First-principles data

DFT-r2SCAN gives Sr2WO5 (C2/c) a second-order elastic constant C46 of -20.5 GPa.
DFT-r2SCAN gives MnPd7Ge2 (I4/mmm) a second-order elastic constant C11 of 212 GPa, a second-order elastic constant C12 of 133 GPa, a second-order elastic constant C13 of 127 GPa, a second-order elastic constant C33 of 210 GPa, a second-order elastic constant C44 of 52.1 GPa and a second-order elastic constant C66 of 76.0 GPa.
DFT-r2SCAN predicts that TeOF2 (P21) has a second-order elastic constant C11 of 39.5 GPa, a second-order elastic constant C12 of 15.7 GPa, a second-order elastic constant C13 of 12.4 GPa, a second-order elastic constant C22 of 27.1 GPa, a second-order elastic constant C23 of 14.8 GPa and a second-order elastic constant C33 of 41.4 GPa.
DFT-r2SCAN predicts that antiperovskite Ca3BiN (Pm-3m) has a second-order elastic constant C11 of 126 GPa, a second-order elastic constant C12 of 26.3 GPa and a second-order elastic constant C44 of 53.3 GPa.
r²SCAN+rVV10 gives La2GeS5 (P21/c) a second-order elastic constant C11 of 89.0 GPa, a second-order elastic constant C12 of 49.4 GPa, a second-order elastic constant C13 of 37.5 GPa, a second-order elastic constant C22 of 96.9 GPa, a second-order elastic constant C23 of 43.2 GPa and a second-order elastic constant C33 of 98.2 GPa.
DFT-r2SCAN gives YMgPt (Pnma) a second-order elastic constant C11 of 137 GPa, a second-order elastic constant C12 of 79.9 GPa, a second-order elastic constant C13 of 55.7 GPa, a second-order elastic constant C22 of 117 GPa, a second-order elastic constant C23 of 80.2 GPa and a second-order elastic constant C33 of 131 GPa.
r²SCAN+U gives BaSn2VF8 (P-1) a second-order elastic constant C24 of 9.3 GPa, a second-order elastic constant C25 of 0.2 GPa, a second-order elastic constant C26 of -15.2 GPa, a second-order elastic constant C34 of 0.9 GPa, a second-order elastic constant C35 of -2.4 GPa and a second-order elastic constant C36 of -11.5 GPa.
DFT-r2SCAN gives CoMn2FeN4 (I-4) a second-order elastic constant C16 of 1.3 GPa.
DFT-r2SCAN gives TlPO3 (P21/c) a second-order elastic constant C46 of 8.7 GPa.
DFT-r2SCAN predicts that Sc4Ga3 (R-3) has a second-order elastic constant C11 of 152 GPa, a second-order elastic constant C12 of 55.8 GPa, a second-order elastic constant C13 of 40.7 GPa, a second-order elastic constant C33 of 139 GPa, a second-order elastic constant C44 of 37.2 GPa and a second-order elastic constant C14 of -9.2 GPa.
DFT-r2SCAN predicts that Mg3FePt12 (P4/mmm) has a second-order elastic constant C11 of 297 GPa, a second-order elastic constant C12 of 172 GPa, a second-order elastic constant C13 of 175 GPa, a second-order elastic constant C33 of 296 GPa, a second-order elastic constant C44 of 113 GPa and a second-order elastic constant C66 of 112 GPa.
DFT-r2SCAN predicts that SrCa2SbO6 (P1) has a second-order elastic constant C24 of -1.2 GPa, a second-order elastic constant C25 of -4.8 GPa, a second-order elastic constant C26 of 10.0 GPa, a second-order elastic constant C34 of 0.1 GPa, a second-order elastic constant C35 of 9.9 GPa and a second-order elastic constant C36 of -6.1 GPa.